{"formula": "silicon ditelluride (SiTe₂)", "sg": "I4̄2d", "xc": "HSE06+D3", "net magnetic moment [μB/atom]": 0.00}